Computed values

BaZrSi₂O₇ [C2] by r2SCAN -> convex hull distance ΔE_hull 76 meV/atom, atomisation energy per atom 6.63 eV/atom, mass density 4.44 g cm⁻³